Relaxed structures from a DFT study of these cases, among others:
- the reaction 1/2 O2(g) → O(surface) on 4H-SiC(0001), with one H on each top Si atom, after adsorbing 1.0 O per nm²
- the reaction O(g) → O(surface) on 4H-SiC(0001), with one H on each top Si atom, after adsorbing 1.0 O per nm²
- the reaction H2O(g) → O(surface) + H2(g) on 4H-SiC(0001), with one H on each top Si atom, after adsorbing 1.0 O per nm²
- the removal of one surface atom as Si(g) on 4H-SiC(0001), with one H on each top Si atom, after adsorbing 1.0 O per nm²
- the removal of one surface atom as SiO(g) on 4H-SiC(0001), with one H on each top Si atom, after adsorbing 1.0 O per nm²
- the reaction 1/2 O2(g) → O(surface) on 4H-SiC(0001), with one H on each top Si atom, after adsorbing 2.0 O per nm²
- the reaction O(g) → O(surface) on 4H-SiC(0001), with one H on each top Si atom, after adsorbing 2.0 O per nm²
- the reaction H2O(g) → O(surface) + H2(g) on 4H-SiC(0001), with one H on each top Si atom, after adsorbing 2.0 O per nm²

They can include metastable forms and reference structures, such as a clean host or a free molecule. Learned potentials proposed many of the starting structures, and made any amorphous part.

The surface at one coverage (C48H24OSi48), relaxed in r2SCAN+rVV10 with the first 36 atoms held:
121
Lattice="10.6518 0 0 -5.3259 9.2248 0 0 0 30" pbc="T T F"
H 0 0 2
H 5.326 0 2
H 2.663 1.537 2
H 7.989 1.537 2
H 0 3.075 2
H 5.326 3.075 2
H -2.663 4.612 2
H 2.663 4.612 2
H 0 6.15 2
H 5.326 6.15 2
H -2.663 7.687 2
H 2.663 7.687 2
C 0 0 3.098
C 5.326 0 3.098
C 2.663 1.537 3.098
C 7.989 1.537 3.098
C 0 3.075 3.098
C 5.326 3.075 3.098
C -2.663 4.612 3.098
C 2.663 4.612 3.098
C 0 6.15 3.098
C 5.326 6.15 3.098
C -2.663 7.687 3.098
C 2.663 7.687 3.098
Si 3.551 0 3.729
Si 8.877 0 3.729
Si 0.888 1.537 3.729
Si 6.214 1.537 3.729
Si -1.775 3.075 3.729
Si 3.551 3.075 3.729
Si 0.888 4.612 3.729
Si 6.213 4.612 3.729
Si -1.775 6.15 3.729
Si 3.551 6.15 3.729
Si -4.438 7.687 3.729
Si 0.888 7.687 3.729
C 3.551 0 5.617
C 8.877 0 5.616
C 0.888 1.537 5.617
C 6.214 1.538 5.616
C -1.775 3.075 5.617
C 3.551 3.075 5.617
C 0.888 4.612 5.616
C 6.213 4.612 5.616
C -1.775 6.15 5.616
C 3.55 6.149 5.617
C -4.439 7.687 5.616
C 0.888 7.687 5.616
Si 0 0 6.245
Si 5.326 0 6.244
Si 2.663 1.538 6.245
Si 7.989 1.537 6.245
Si 0.001 3.075 6.246
Si 5.326 3.075 6.245
Si -2.663 4.612 6.244
Si 2.663 4.612 6.246
Si 0 6.15 6.243
Si 5.326 6.149 6.245
Si -2.663 7.687 6.244
Si 2.663 7.687 6.244
C 0 0 8.129
C 5.326 0 8.127
C 2.663 1.538 8.129
C 7.99 1.537 8.128
C 0.001 3.075 8.13
C 5.326 3.074 8.129
C -2.663 4.612 8.127
C 2.663 4.612 8.13
C 0 6.149 8.126
C 5.325 6.149 8.128
C -2.664 7.687 8.127
C 2.663 7.687 8.127
Si 1.775 0 8.762
Si 7.102 0 8.761
Si -0.887 1.537 8.765
Si 4.438 1.537 8.763
Si 1.775 3.075 8.768
Si 7.102 3.075 8.762
Si -0.888 4.612 8.762
Si 4.438 4.611 8.765
Si -3.551 6.149 8.761
Si 1.775 6.15 8.762
Si -0.887 7.686 8.758
Si 4.438 7.687 8.762
C 1.778 0.003 10.655
C 7.101 0 10.655
C -0.887 1.537 10.658
C 4.434 1.537 10.655
C 1.776 3.073 10.663
C 7.102 3.074 10.653
C -0.888 4.613 10.652
C 4.438 4.611 10.658
C -3.551 6.149 10.655
C 1.775 6.15 10.652
C -0.887 7.686 10.65
C 4.438 7.686 10.653
Si 5.325 -0.001 11.261
Si 2.66 1.542 11.27
Si 7.989 1.538 11.272
Si -0.002 3.076 11.279
Si 5.327 3.074 11.274
Si -2.662 4.611 11.27
Si 2.663 4.615 11.279
Si 0.001 6.148 11.268
Si 5.325 6.15 11.272
Si -2.662 7.687 11.261
Si 2.663 7.686 11.27
Si -5.326 9.223 11.274
H 7.985 1.538 12.762
H -0.025 3.092 12.766
H 5.346 3.076 12.762
H -2.662 4.612 12.76
H 2.66 4.643 12.766
H -0.002 6.152 12.758
H 5.327 6.153 12.762
H -2.654 7.69 12.755
H 2.662 7.686 12.76
H -0.007 9.218 12.755
H 5.315 9.208 12.762
O 2.6 1.643 12.91
H 2.991 0.944 13.44

The surface at one coverage (C48H24O2Si48), relaxed in r2SCAN+rVV10 with the first 36 atoms held:
122
Lattice="10.6518 0 0 -5.3259 9.2248 0 0 0 30" pbc="T T F"
H 0 0 2
H 5.326 0 2
H 2.663 1.537 2
H 7.989 1.537 2
H 0 3.075 2
H 5.326 3.075 2
H -2.663 4.612 2
H 2.663 4.612 2
H 0 6.15 2
H 5.326 6.15 2
H -2.663 7.687 2
H 2.663 7.687 2
C 0 0 3.098
C 5.326 0 3.098
C 2.663 1.537 3.098
C 7.989 1.537 3.098
C 0 3.075 3.098
C 5.326 3.075 3.098
C -2.663 4.612 3.098
C 2.663 4.612 3.098
C 0 6.15 3.098
C 5.326 6.15 3.098
C -2.663 7.687 3.098
C 2.663 7.687 3.098
Si 3.551 0 3.729
Si 8.877 0 3.729
Si 0.888 1.537 3.729
Si 6.214 1.537 3.729
Si -1.775 3.075 3.729
Si 3.551 3.075 3.729
Si 0.888 4.612 3.729
Si 6.213 4.612 3.729
Si -1.775 6.15 3.729
Si 3.551 6.15 3.729
Si -4.438 7.687 3.729
Si 0.888 7.687 3.729
C 3.551 0 5.616
C 8.876 0 5.616
C 0.888 1.538 5.616
C 6.213 1.537 5.617
C -1.775 3.075 5.616
C 3.551 3.075 5.616
C 0.887 4.612 5.617
C 6.214 4.612 5.616
C -1.775 6.15 5.616
C 3.551 6.15 5.616
C -4.438 7.687 5.617
C 0.887 7.687 5.616
Si 0 0 6.244
Si 5.326 -0.001 6.246
Si 2.663 1.538 6.245
Si 7.989 1.538 6.245
Si 0 3.075 6.246
Si 5.326 3.075 6.245
Si -2.663 4.613 6.245
Si 2.663 4.613 6.246
Si 0 6.15 6.247
Si 5.326 6.15 6.245
Si -2.662 7.687 6.246
Si 2.663 7.687 6.245
C 0 0 8.127
C 2.663 1.538 8.128
C 7.989 1.538 8.128
C -0.001 3.074 8.131
C 5.326 3.074 8.129
C -2.663 4.613 8.129
C 2.662 4.613 8.13
C 0 6.15 8.131
C 5.326 6.15 8.128
C -2.661 7.687 8.13
C 2.662 7.687 8.128
C 0 9.224 8.13
Si 1.776 0 8.755
Si 7.101 0.001 8.756
Si 4.438 1.537 8.759
Si 9.764 1.536 8.758
Si 1.775 3.075 8.758
Si 7.102 3.075 8.759
Si -0.888 4.613 8.761
Si 4.438 4.612 8.757
Si -3.551 6.15 8.758
Si 1.774 6.151 8.762
Si -0.887 7.686 8.765
Si 4.438 7.687 8.755
C 1.777 0 10.637
C 7.103 0 10.641
C 4.438 1.537 10.643
C 1.775 3.075 10.644
C 7.101 3.076 10.643
C -0.889 4.611 10.645
C 4.437 4.613 10.64
C -3.552 6.151 10.643
C 1.77 6.158 10.649
C 4.435 7.693 10.643
C 9.761 1.53 10.651
C -0.882 7.685 10.655
Si -4.437 7.69 11.25
Si 3.54 9.221 11.244
Si 3.552 0.001 11.268
Si 0.891 1.535 11.253
Si 6.212 1.541 11.266
Si 3.551 3.075 11.26
Si 8.874 3.076 11.266
Si 0.886 4.615 11.267
Si 6.212 4.613 11.26
Si -1.776 6.148 11.27
Si 3.549 6.149 11.26
Si 0.885 7.695 11.269
H 0.894 1.525 12.749
H -4.441 7.703 12.745
H 3.519 0.017 12.756
H 6.198 1.567 12.753
H -1.775 3.091 12.756
H 3.552 3.077 12.752
H 0.886 4.592 12.756
H 6.21 4.615 12.751
H -1.799 6.135 12.758
H 3.567 6.132 12.75
O 0.824 7.731 12.908
O 3.392 9.196 12.897
H 1.592 8.127 13.339
H 9.515 0.01 13.434

The surface at one coverage (C48H24O6Si48), relaxed in r2SCAN+rVV10 with the first 36 atoms held:
126
Lattice="10.6518 0 0 -5.3259 9.2248 0 0 0 30" pbc="T T F"
H 0 0 2
H 5.326 0 2
H 2.663 1.537 2
H 7.989 1.537 2
H 0 3.075 2
H 5.326 3.075 2
H -2.663 4.612 2
H 2.663 4.612 2
H 0 6.15 2
H 5.326 6.15 2
H -2.663 7.687 2
H 2.663 7.687 2
C 0 0 3.098
C 5.326 0 3.098
C 2.663 1.537 3.098
C 7.989 1.537 3.098
C 0 3.075 3.098
C 5.326 3.075 3.098
C -2.663 4.612 3.098
C 2.663 4.612 3.098
C 0 6.15 3.098
C 5.326 6.15 3.098
C -2.663 7.687 3.098
C 2.663 7.687 3.098
Si 3.551 0 3.729
Si 8.877 0 3.729
Si 0.888 1.537 3.729
Si 6.214 1.537 3.729
Si -1.775 3.075 3.729
Si 3.551 3.075 3.729
Si 0.888 4.612 3.729
Si 6.213 4.612 3.729
Si -1.775 6.15 3.729
Si 3.551 6.15 3.729
Si -4.438 7.687 3.729
Si 0.888 7.687 3.729
C 3.545 0.009 5.611
C 0.893 1.541 5.611
C 6.208 1.533 5.611
C 3.554 3.083 5.623
C 8.873 3.067 5.6
C 0.9 4.612 5.61
C 6.201 4.614 5.61
C 3.559 6.149 5.636
C -1.784 6.151 5.589
C 0.895 7.681 5.599
C 6.206 7.694 5.623
C 3.556 9.215 5.611
Si -0.881 1.525 6.226
Si 7.089 3.079 6.221
Si -0.886 4.614 6.192
Si 7.089 6.149 6.226
Si -0.885 7.688 6.194
Si 1.782 9.216 6.225
Si 1.768 0.008 6.255
Si 4.431 1.549 6.255
Si 1.787 3.072 6.257
Si 4.437 4.611 6.292
Si 1.787 6.151 6.255
Si 4.436 7.686 6.288
C -0.882 4.619 8.046
C 7.105 0.008 8.103
C 9.768 1.529 8.104
C 7.1 3.09 8.092
C -3.548 6.143 8.103
C -0.879 7.688 8.051
C 4.434 1.543 8.152
C 1.774 3.058 8.158
C 4.434 4.603 8.221
C 1.771 6.157 8.15
C 4.428 7.687 8.214
C -3.557 9.216 8.154
Si 7.989 1.561 8.656
Si -0.021 3.084 8.659
Si -2.636 4.614 8.668
Si -0.016 6.151 8.671
Si -2.639 7.672 8.659
Si 0 9.221 8.659
Si -0.003 0.008 8.85
Si 2.661 1.507 8.848
Si 5.358 3.057 8.848
Si 2.624 4.608 8.842
Si 5.353 6.147 8.845
Si 2.628 7.708 8.848
O 7.968 1.656 10.26
O -0.098 3.133 10.262
O -2.547 4.626 10.277
O -0.046 6.155 10.283
O -2.537 7.628 10.26
O 0.014 9.209 10.267
Si 10.641 0.006 11.346
Si 2.663 1.493 11.346
Si 5.367 3.044 11.333
Si 2.615 4.602 11.278
Si 5.354 6.141 11.28
Si 2.611 7.709 11.333
C 3.553 3.069 11.834
C 3.544 6.144 11.805
Si 5.321 0.008 11.887
Si 7.989 1.545 11.876
Si 0.009 3.066 11.873
Si -2.661 4.608 11.894
Si 0.009 6.145 11.904
Si -2.671 7.682 11.871
C 0.92 1.47 12.095
C 6.139 4.609 12.072
C 6.135 7.674 12.062
C 3.569 9.164 12.078
C 3.505 0.057 12.306
C 6.177 1.602 12.315
C 0.984 4.597 12.295
C 0.959 7.692 12.318
C -1.764 3.064 12.513
C -1.783 6.152 12.517
H 3.547 3.096 12.94
H 3.563 6.127 12.912
H 5.81 4.621 13.125
H 5.822 7.652 13.118
H 3.714 8.893 13.137
H 1.06 1.206 13.156
H 1.313 4.595 13.345
H 3.355 0.325 13.363
H 6.023 1.877 13.368
H 1.275 7.694 13.372
H -1.768 3.069 13.613
H -1.781 6.15 13.617

The surface at one coverage (C48H24O12Si48), relaxed in r2SCAN+rVV10 with the first 36 atoms held:
132
Lattice="10.6518 0 0 -5.3259 9.2248 0 0 0 30" pbc="T T F"
H 0 0 2
H 5.326 0 2
H 2.663 1.537 2
H 7.989 1.537 2
H 0 3.075 2
H 5.326 3.075 2
H -2.663 4.612 2
H 2.663 4.612 2
H 0 6.15 2
H 5.326 6.15 2
H -2.663 7.687 2
H 2.663 7.687 2
C 0 0 3.098
C 5.326 0 3.098
C 2.663 1.537 3.098
C 7.989 1.537 3.098
C 0 3.075 3.098
C 5.326 3.075 3.098
C -2.663 4.612 3.098
C 2.663 4.612 3.098
C 0 6.15 3.098
C 5.326 6.15 3.098
C -2.663 7.687 3.098
C 2.663 7.687 3.098
Si 3.551 0 3.729
Si 8.877 0 3.729
Si 0.888 1.537 3.729
Si 6.214 1.537 3.729
Si -1.775 3.075 3.729
Si 3.551 3.075 3.729
Si 0.888 4.612 3.729
Si 6.213 4.612 3.729
Si -1.775 6.15 3.729
Si 3.551 6.15 3.729
Si -4.438 7.687 3.729
Si 0.888 7.687 3.729
C 3.551 0 5.61
C 8.877 0 5.61
C 0.888 1.537 5.61
C 6.214 1.537 5.61
C -1.775 3.075 5.61
C 3.551 3.075 5.61
C 0.888 4.612 5.61
C 6.214 4.612 5.61
C -1.775 6.15 5.61
C 3.551 6.15 5.61
C -4.438 7.687 5.61
C 0.888 7.687 5.61
Si 1.775 0 6.241
Si 7.101 0 6.241
Si -0.888 1.537 6.241
Si 4.438 1.537 6.241
Si 1.775 3.075 6.241
Si 7.101 3.075 6.241
Si -0.888 4.612 6.241
Si 4.438 4.612 6.241
Si -3.551 6.15 6.241
Si 1.775 6.15 6.241
Si -0.888 7.687 6.241
Si 4.438 7.687 6.241
C 1.775 0 8.13
C 7.101 0 8.13
C -0.888 1.537 8.13
C 4.438 1.537 8.13
C 1.775 3.074 8.13
C 7.101 3.075 8.13
C -0.888 4.612 8.13
C 4.438 4.612 8.13
C -3.551 6.149 8.13
C 1.775 6.149 8.13
C -0.888 7.687 8.13
C 4.438 7.687 8.13
Si 0 0 8.74
Si 5.326 0 8.74
Si 2.663 1.537 8.74
Si 7.989 1.537 8.74
Si 0 3.075 8.74
Si 5.326 3.075 8.74
Si -2.663 4.612 8.74
Si 2.663 4.612 8.74
Si 0 6.149 8.74
Si 5.326 6.149 8.74
Si -2.663 7.687 8.74
Si 2.663 7.687 8.74
O 0 -0.001 10.364
O 5.326 -0.001 10.364
O 2.663 1.537 10.364
O 7.989 1.537 10.364
O 0 3.074 10.364
O 5.326 3.074 10.364
O -2.663 4.612 10.364
O 2.663 4.612 10.364
O 0 6.149 10.364
O 5.326 6.149 10.364
O -2.663 7.687 10.364
O 2.663 7.687 10.364
Si 2.663 1.536 11.989
Si 7.989 1.536 11.989
Si 0 3.074 11.989
Si 5.326 3.074 11.989
Si -2.663 4.611 11.989
Si 2.663 4.611 11.989
Si 0 6.149 11.989
Si 5.326 6.149 11.989
Si -2.663 7.686 11.989
Si 2.663 7.686 11.989
Si -5.326 9.224 11.989
Si 0 9.224 11.989
C 0.888 1.536 12.559
C 6.213 1.536 12.559
C -1.775 3.074 12.559
C 3.551 3.074 12.559
C 0.888 4.611 12.559
C 6.213 4.611 12.559
C -1.775 6.149 12.559
C 3.551 6.149 12.559
C -4.438 7.686 12.559
C 0.888 7.686 12.559
C -1.775 9.224 12.559
C 3.551 9.224 12.559
H 8.877 -0.001 13.661
H 0.888 1.536 13.661
H 6.214 1.536 13.661
H -1.775 3.074 13.661
H 3.551 3.074 13.661
H 0.888 4.611 13.661
H 6.214 4.611 13.661
H -1.775 6.149 13.661
H 3.551 6.149 13.661
H -4.438 7.686 13.661
H 0.888 7.686 13.661
H -1.775 9.224 13.661

The surface at one coverage (C48H24O24Si48), relaxed in r2SCAN+rVV10 with the first 36 atoms held:
144
Lattice="10.6518 0 0 -5.3259 9.2248 0 0 0 30" pbc="T T F"
H 0 0 2
H 5.326 0 2
H 2.663 1.537 2
H 7.989 1.537 2
H 0 3.075 2
H 5.326 3.075 2
H -2.663 4.612 2
H 2.663 4.612 2
H 0 6.15 2
H 5.326 6.15 2
H -2.663 7.687 2
H 2.663 7.687 2
C 0 0 3.098
C 5.326 0 3.098
C 2.663 1.537 3.098
C 7.989 1.537 3.098
C 0 3.075 3.098
C 5.326 3.075 3.098
C -2.663 4.612 3.098
C 2.663 4.612 3.098
C 0 6.15 3.098
C 5.326 6.15 3.098
C -2.663 7.687 3.098
C 2.663 7.687 3.098
Si 3.551 0 3.729
Si 8.877 0 3.729
Si 0.888 1.537 3.729
Si 6.214 1.537 3.729
Si -1.775 3.075 3.729
Si 3.551 3.075 3.729
Si 0.888 4.612 3.729
Si 6.213 4.612 3.729
Si -1.775 6.15 3.729
Si 3.551 6.15 3.729
Si -4.438 7.687 3.729
Si 0.888 7.687 3.729
C 0.885 1.537 5.621
C 6.211 1.536 5.621
C -1.774 3.079 5.615
C 3.552 3.079 5.615
C 0.889 4.609 5.612
C 6.215 4.609 5.612
C -1.778 6.149 5.621
C 3.548 6.149 5.621
C -4.437 7.691 5.615
C 0.889 7.691 5.615
C -1.774 9.221 5.612
C 3.552 9.221 5.612
Si 2.67 1.537 6.233
Si 7.995 1.537 6.232
Si 0.006 6.149 6.232
Si 5.332 6.149 6.232
Si -0.001 3.076 6.251
Si 5.325 3.076 6.251
Si 2.658 4.611 6.253
Si 7.983 4.611 6.253
Si -2.664 7.688 6.251
Si 2.662 7.688 6.251
Si -0.005 9.223 6.253
Si 5.321 9.223 6.253
C 2.674 1.535 8.094
C 8 1.535 8.093
C 0.011 6.147 8.093
C 5.337 6.147 8.093
C 0.001 3.083 8.151
C 5.327 3.083 8.151
C 2.656 4.604 8.156
C 7.982 4.604 8.156
C -2.662 7.695 8.15
C 2.664 7.695 8.15
C -0.007 9.216 8.156
C 5.319 9.216 8.156
Si 1.772 0.013 8.731
Si 7.097 0.013 8.731
Si 1.777 3.055 8.745
Si 7.102 3.055 8.744
Si -0.892 4.626 8.731
Si 4.434 4.626 8.731
Si -0.886 7.667 8.744
Si 4.44 7.667 8.744
Si -0.881 1.542 8.782
Si 4.445 1.542 8.782
Si -3.545 6.155 8.781
Si 1.781 6.155 8.781
O 1.749 0.199 10.365
O 7.074 0.199 10.365
O 1.779 2.859 10.38
O 7.105 2.859 10.38
O -0.914 4.811 10.365
O 4.412 4.812 10.365
O -0.882 7.471 10.38
O 4.443 7.472 10.38
C 4.19 1.609 10.631
C 9.515 1.61 10.631
C 1.528 6.221 10.63
C 6.853 6.222 10.63
Si 2.414 1.51 11.079
Si 7.74 1.511 11.079
Si -0.248 6.122 11.078
Si 5.077 6.124 11.078
C -3.288 6.846 11.65
C 2.038 6.846 11.65
C -0.626 2.233 11.651
C 4.699 2.234 11.651
O 2.14 1.443 12.656
O 7.466 1.444 12.656
C -0.419 2.915 12.739
C 4.906 2.916 12.739
H -0.758 3.938 12.743
H 4.565 3.939 12.742
O -0.519 6.054 12.656
O 4.807 6.056 12.656
C -3.077 7.521 12.741
C 2.248 7.523 12.74
H -3.403 8.549 12.753
H 1.919 8.549 12.752
H 0.041 2.521 13.629
H 5.366 2.524 13.629
H -2.621 7.114 13.626
H 2.705 7.117 13.626
Si 2.356 1.45 14.252
Si 7.682 1.45 14.252
Si -0.306 6.062 14.252
Si 5.02 6.062 14.252
O 3.699 0.645 14.658
O 9.025 0.644 14.657
O 1.037 5.257 14.661
O 6.363 5.257 14.66
O 2.412 2.974 14.788
O 7.738 2.974 14.789
O -0.251 7.587 14.788
O 5.076 7.586 14.788
O 1.052 0.698 14.869
O 6.378 0.698 14.869
O -1.611 5.309 14.869
O 3.715 5.309 14.868
Si 2.352 4.522 15.274
Si 7.678 4.522 15.274
Si -0.312 9.134 15.273
Si 5.013 9.134 15.273
H 2.248 4.537 16.737
H 7.573 4.538 16.737
H -0.418 9.15 16.735
H 4.907 9.151 16.735
